Relaxed structures from a DFT study of these cases:
- a C dangling bond (backed by three C, a C on a Si site of the top layer) with Sb in place of the C near the interface of SiO2 on the polar faces of 4H-SiC (model 4)
- a C dangling bond (backed by three C, a C on a Si site of the top layer) near the interface of SiO2 on the polar faces of 4H-SiC (model 4)

They can include metastable forms and reference structures, such as a clean host or a free molecule. Learned potentials proposed many of the starting structures, and made any amorphous part.

A periodic cell (C91H7O62SbSi118, charge +2), relaxed in HSE06:
279
Lattice="11.0972 0 0 -0.4268 11.089 0 -0.2095 -0.4619 25.8273" pbc="T T T"
C 10.212 9.212 0.565
C 1.641 0.393 0.729
C 9.734 1.124 0.731
C 6.707 1.919 0.7
C 0.758 3.33 0.726
C 8.881 4.125 0.657
C 7.171 9.961 0.677
C 3.766 2.574 0.847
C 5.919 4.714 0.817
C 2.942 5.534 0.796
C -0.044 6.282 0.779
C 8.044 7.03 0.805
C 5.066 7.737 0.843
C 2.181 8.565 0.774
C 4.176 10.666 0.761
Si 6.314 0.151 1.258
Si 8.447 2.375 1.3
Si 10.59 4.57 1.348
Si 1.679 6.793 1.316
Si 9.767 7.521 1.318
Si 0.801 9.746 1.318
Si 8.916 10.457 1.256
Si 3.345 0.841 1.386
Si 0.347 1.609 1.352
Si 2.474 3.817 1.364
Si 7.624 5.304 1.383
Si 4.643 6.004 1.37
Si 6.768 8.24 1.388
Si 5.442 3.057 1.526
Si 3.839 8.972 1.526
C 6.35 0.129 3.202
C 0.362 1.6 3.246
C 8.469 2.351 3.22
C 10.601 4.559 3.247
C 1.663 6.793 3.233
C 9.764 7.525 3.228
C 0.794 9.727 3.226
C 8.91 10.462 3.187
C 3.353 0.848 3.28
C 2.489 3.814 3.269
C 7.622 5.294 3.275
C 4.655 6.017 3.276
C 6.775 8.258 3.275
C 5.476 3.061 3.364
C 3.809 8.988 3.364
Si 9.748 1.105 3.834
Si -0.054 6.293 3.844
Si 10.182 9.241 3.845
Si 7.202 9.988 3.842
Si 1.64 0.364 3.865
Si 6.779 1.833 3.882
Si 3.757 2.574 3.911
Si 0.781 3.325 3.868
Si 8.903 4.062 3.87
Si 5.924 4.799 3.911
Si 2.932 5.543 3.864
Si 8.061 7.026 3.869
Si 5.085 7.743 3.911
Si 2.074 8.501 3.883
Si 4.23 10.729 3.893
C 9.751 1.104 5.745
C -0.058 6.285 5.745
C 10.182 9.245 5.746
C 1.646 0.368 5.764
C 6.779 1.838 5.782
C 3.775 2.579 5.798
C 0.786 3.321 5.763
C 8.905 4.057 5.766
C 5.924 4.799 5.795
C 2.93 5.543 5.761
C 8.055 7.021 5.765
C 5.075 7.755 5.793
C 2.071 8.504 5.771
C 7.2 9.987 5.75
C 4.224 10.727 5.785
Si 8.056 0.61 6.392
Si 5.07 1.354 6.409
Si 2.066 2.097 6.39
Si 10.18 2.825 6.384
Si 7.206 3.564 6.399
Si 4.209 4.308 6.387
Si 1.218 5.05 6.365
Si 9.334 5.785 6.374
Si 6.349 6.525 6.398
Si 3.357 7.269 6.381
Si 0.362 8.01 6.375
Si 8.475 8.752 6.37
Si 5.501 9.489 6.394
Si 2.508 10.231 6.381
Si 10.606 10.968 6.37
C -0.06 -0.114 8.274
C 8.055 0.61 8.302
C 5.072 1.35 8.325
C 2.073 2.106 8.297
C 10.18 2.822 8.3
C 7.207 3.564 8.308
C 4.214 4.303 8.287
C 1.22 5.049 8.261
C 9.328 5.783 8.274
C 6.336 6.525 8.291
C 3.358 7.268 8.278
C 0.362 8.012 8.277
C 8.471 8.751 8.271
C 5.501 9.488 8.306
C 2.511 10.233 8.283
Si 1.651 0.377 8.869
Si 9.755 1.096 8.922
Si 6.787 1.842 8.921
Si 3.786 2.585 8.898
Si 0.783 3.339 8.893
Si 8.916 4.065 8.918
Si 5.921 4.797 8.887
Si 2.928 5.537 8.858
Si -0.062 6.275 8.869
Si 8.044 7.021 8.871
Si 5.061 7.762 8.904
Si 2.078 8.503 8.875
Si 10.175 9.253 8.873
Si 7.209 9.979 8.922
Si 4.216 10.705 8.917
C 2.932 5.532 10.745
C 8.036 7.022 10.744
C 1.654 0.387 10.76
C 9.752 1.09 10.837
C 6.796 1.837 10.843
C 3.791 2.579 10.845
C 0.774 3.345 10.812
C 8.918 4.069 10.833
C 5.918 4.797 10.791
C -0.058 6.275 10.752
C 5.058 7.762 10.806
C 2.079 8.503 10.76
C 10.177 9.26 10.755
C 7.21 9.982 10.833
C 4.221 10.691 10.851
Si 1.649 6.771 11.336
Si 9.755 7.522 11.308
Si 0.792 9.741 11.338
Si 3.354 0.825 11.373
Si 0.362 1.606 11.397
Si 5.529 3.077 11.384
Si 2.481 3.833 11.354
Si 7.627 5.31 11.398
Si 4.626 6.033 11.381
Si 6.777 8.253 11.417
Si 6.363 0.111 11.477
Si 8.509 2.349 11.479
Si 10.607 4.601 11.484
Si 3.759 8.953 11.472
Si 8.914 10.445 11.503
C 9.746 7.522 13.123
C 1.663 6.761 13.178
C 0.792 9.767 13.178
C 0.373 1.614 13.26
C 2.378 3.909 13.306
C 7.608 5.329 13.279
C 4.602 6.006 13.256
C 6.781 8.244 13.31
C 6.356 0.118 13.386
C 3.332 0.683 13.365
C 8.544 2.36 13.401
C 5.67 3.103 13.375
C 3.738 8.901 13.448
C 10.595 4.645 13.497
C 8.922 10.412 13.536
Si 8.122 7.042 13.817
Si 1.566 0.322 13.88
Sb 3.786 2.581 13.907
Si 5.922 4.884 13.905
Si 2.893 5.613 13.888
Si -0.02 6.506 13.931
Si 5.104 7.684 13.923
Si 1.869 8.445 13.934
Si 10.32 9.089 13.933
Si 9.807 1.094 13.992
Si 6.897 1.811 14.034
Si 0.717 3.32 13.976
Si 8.854 4.143 14.022
Si 4.244 10.599 13.995
Si 7.15 9.922 14.067
C 0.359 8.026 15.152
O 8.455 6.99 15.423
O 1.472 0.429 15.518
O 5.675 4.924 15.518
O 2.83 5.485 15.504
O 5.373 7.497 15.534
O 10.055 1.205 15.621
O 7.004 1.884 15.649
O 0.878 3.005 15.595
O 8.584 4.369 15.636
O 4.269 10.608 15.625
O 6.774 9.834 15.684
Si 0.45 1.527 16.196
H 0.344 8.073 16.233
Si 8.47 5.765 16.495
Si 5.618 6.226 16.526
Si 5.474 10.165 16.644
Si 2.904 5.513 17.132
Si 6.752 1.819 17.254
O 7.057 6.049 17.289
O 9.805 5.741 17.378
O 5.504 2.809 17.502
O 1.445 6.086 17.529
O 4.309 6.284 17.473
O 6.28 0.326 17.565
O 0.563 1.46 17.768
O 3.237 4.093 17.822
O 4.886 9.163 17.781
O 8.014 2.027 18.237
Si -0.02 6.212 18.248
O -0.343 7.769 18.549
Si 4.488 3.402 18.617
O 10.507 10.38 19.125
Si 0.244 0.866 19.244
Si 4.58 9.598 19.34
O 3.746 2.269 19.438
O 3.943 -0.277 19.457
O 5.438 4.277 19.607
O 0.038 5.243 19.553
Si -0.019 8.949 19.615
O 10.12 1.766 19.818
Si 8.504 1.965 19.808
O 1.58 8.998 19.754
O 5.959 9.982 20.021
O 1.6 0.935 20.114
Si 3.218 0.964 20.189
O 2.231 6.46 20.232
O 4.016 8.345 20.195
O 7.939 3.38 20.393
Si 2.514 8.01 20.632
O 7.941 0.759 20.736
Si 6.452 3.894 20.836
Si 1.066 5.453 20.773
O 8.259 9.29 20.953
O 10.564 8.477 21.07
Si 7.061 10.342 21.106
O 1.783 4.151 21.413
O 5.805 2.611 21.564
O 3.663 1.101 21.745
O 8.562 6.758 21.727
O 6.536 5.157 21.833
Si 9.15 8.261 21.805
O 0.372 6.18 22.037
O 2.129 8.201 22.205
Si 4.584 2.185 22.508
O 6.539 10.069 22.616
Si 7.471 6.111 22.74
O 3.801 3.538 22.915
Si 2.44 4.366 22.9
Si 1.373 7.017 23.031
O 2.588 5.944 23.303
O 6.619 7.378 23.372
O 9.198 8.56 23.408
Si 6.234 8.941 23.744
O 5.209 1.576 23.879
O 8.202 5.175 23.886
O 4.631 9.037 23.974
O 0.947 1.418 24.132
O 7.661 2.551 24.072
O 10.127 3.298 24.11
O 1.509 3.887 24.102
O -0.011 10.047 24.092
O 2.965 -0.333 24.169
O 0.332 7.459 24.188
Si 10.378 8.673 24.521
Si 8.647 3.747 24.584
Si 1.463 0.004 24.697
Si 0.466 2.847 24.703
Si 6.272 2.288 24.872
Si 3.457 9.63 24.896
O 7.029 9.444 25.067
O 5.744 3.84 25.247
O 2.447 8.338 25.234
H 9.536 0.676 25.46
H 2.763 5.08 25.532
H -0.253 5.808 25.512
H 7.795 6.56 25.542
H 3.626 2.122 25.582
H 4.794 7.286 25.578
